First-principles data

Task: estimate the r²SCAN+U result for NiMnFeO4 (space group Imma).
Answer: magnetisation 0.16 T

Q: What does DFT (r2SCAN) give for Ac2Au3Al4Sn (space group P-4m2)?
A: The mean interband ε2 from 800 to 2500 nm is 29.